Computed values

When a Sn substitutional on Ga in Pt₂Ga₂Al in P3̄m1 (1 in every 18 substituted) is calculated with DFT-LDA (remark: doubtful: it includes the strain energy of another functional's geometry), the ΔE_sub is 0.59 eV.

We ran optB88-vdW on an Ir substitutional on Si in β1-Ni₃Si (1 in every 8 substituted) (remark: doubtful: it includes the strain energy of another functional's geometry) and found that its ΔE_sub is 2.42 eV.

When Pb substituting for Sb in AgCuSb in P4/nmm (1 in 8) is calculated with mBEEF (remark: doubtful: it includes the strain energy of another functional's geometry), the ΔE_sub is 0.32 eV.

We ran DFT-LDA on a Pb substitutional on Tl in Rb₂NaTlF₆ in Fm3̄m (1 in every 4 substituted) (remark: doubtful: it includes the strain energy of another functional's geometry) and found that its ΔE_sub is -0.18 eV.

We ran PET-OMat-S (machine-learned potential) on a Hg substitutional on Al (8-fold site) in HfMnIr₂Co₂Al₂ in P4̄m2 (1 in every 8 substituted) and found that its ΔE_sub is 3.17 eV.

We ran r²SCAN on a Pb substitutional on Ge in BaPdGeSi₂ in I4mm (1 in every 5 substituted) and found that its ΔE_sub is 0.41 eV.

We ran r2SCAN+SOC on an In substitutional on Ag in Sr₇Ag₃ in P6₃mc (1 in every 12 substituted) (remark: doubtful: it includes the strain energy of another functional's geometry) and found that its ΔE_sub is -0.44 eV.

We ran TM on a Bi substitutional on Ta in Ta₂WVS₈ in P6̄m2 (1 in every 6 substituted) (remark: doubtful: it includes the strain energy of another functional's geometry) and found that its ΔE_sub is 5.12 eV.

We ran r2SCAN+SOC on a Ti substitutional on vanadium in VW in Pm3̄m (1 in every 16 substituted) and found that its ΔE_sub is 0.51 eV.

When a Ge substitutional on Al (site 1 of 2) in GaAl₄As₃Sb₂ in I4̄m2 (1 in every 20 substituted) is calculated with HSE (remark: doubtful: it includes the strain energy of another functional's geometry), the ΔE_sub is 1.82 eV.

When a B substitutional on C (site 6 of 6) in GeSiC₃ in Cm (1 in every 18 substituted) is calculated with SCAN+rVV10 (remark: doubtful: it includes the strain energy of another functional's geometry), the ΔE_sub is -2.51 eV.

When a Zn substitutional on Ga in ScIrGa in Pnma (1 in every 8 substituted) is calculated with r²SCAN, the ΔE_sub is 0.69 eV.

When O substituting for N (next to 2 In, 2 Sc and 2 Y) in YSc4In3N8 in C2/m (1 in 16) is calculated with MS0 (remark: doubtful: it includes the strain energy of another functional's geometry), the ΔE_sub is -2.45 eV.

When a Ga substitutional on Al (site 2 of 2) in La₉Al₃N₂ in P3̄m1 (1 in every 6 substituted) is calculated with r²SCAN, the ΔE_sub is -0.33 eV.

When an Au substitutional on Ag in ZrNi₄Ag in F4̄3m (1 in every 4 substituted) is calculated with optB88-vdW (remark: doubtful: it includes the strain energy of another functional's geometry), the ΔE_sub is -0.60 eV.

We ran HSE on an O substitutional on S (site 4 of 4) in Y₂MnS₄ in Cmc2₁ (1 in every 16 substituted) (remark: not the ground state) and found that its ΔE_sub is -1.77 eV.

When a Hg substitutional on Zn (site 2 of 2) in Zn₃Ta₂O₈ in C2/c (1 in every 6 substituted) is calculated with r²SCAN, the ΔE_sub is 3.12 eV.

When Au substituting for Mg in MgGeP2 in I-42d (1 in 10) is calculated with GGA-PBEsol, the ΔE_sub is 1.45 eV.

When Cr substituting for Al in V3Al in Pm-3n (1 in 8) is calculated with r2SCAN+rVV10 (remark: doubtful: it includes the strain energy of another functional's geometry), the ΔE_sub is 0.54 eV.

When Sb substituting for Sn (site 4 of 4) in Sn4S6SeTe in P3m1 (1 in 16) is calculated with r2SCAN+D3(BJ)-ATM, the ΔE_sub is 1.13 eV.

We ran r2SCAN+SOC on Zn substituting for Au (site 2 of 4) in Au4AgCu2Sn5 in P3m1 (1 in 12) (remark: doubtful: it includes the strain energy of another functional's geometry) and found that its ΔE_sub is 0.45 eV.

When a Sc substitutional on Ag in chalcopyrite AgInSe₂ (1 in every 10 substituted) is calculated with r²SCAN, the ΔE_sub is -1.22 eV.

We ran r²SCAN on an In substitutional on Mo (site 1 of 2) in γ'-MoC (1 in every 16 substituted) and found that its ΔE_sub is 5.45 eV.

We ran GGA-PBEsol on Zn substituting for Ni (site 3 of 4) in CaY3Ni8 in Cm (1 in 24) and found that its ΔE_sub is -0.03 eV.